DFT results

| compound | space group | case | method | remark | result | lab value |
|---|---|---|---|---|---|---|
| Al4ZrTiO10 | Amm2 | neutral O vacancy (next to 2 Al and 2 Zr), 48-atom cell, from the pure elements | GGA-PBEsol | - | defect formation energy 6.14 eV | - |
| MgAg₅Zn | No. 123 | neutral Zn_Ag center (11-fold site), 28-atom cell | HSE12 | - | density of states within about 0.4 eV of the Fermi level 0.250 states/eV per atom | - |
| CdZn₂Te₃ | No. 36 | (100)-oriented surface, 6.6 Å film | HSE | - | computed smallest direct gap 3.012 eV | - |
| orthorhombic CdP₂ | - | Sn_P center (site 2 of 2), 1 in 16 | r2SCAN+SOC | - | computed widest gap near the Fermi level 0.965 eV; computed gap between filled and empty levels 0.000 eV | undoped CdP2 (phase not stated): band gap 2.02 eV |
| Ag₂SnSSe₂ | No. 8 | Cd_Ag center, 1 in 12 | N12 | doubtful: it includes the strain energy of another functional's geometry | substitution energy -0.44 eV | - |
| Hf₄RuZn₃ | No. 123 | (110)-oriented surface, 9.2 Å film | HSE | - | computed band gap 0.00 eV | - |
| V3Ag2 | I4/mmm | (110) surface, 4.2 Å film | HISS | doubtful: it includes the strain energy of another functional's geometry | surface energy 1.59 J/m² | - |
| Ag4SnSe5 | I4/m | (001) surface, 5.5 Å film | HISS | - | work function 6.19 eV | - |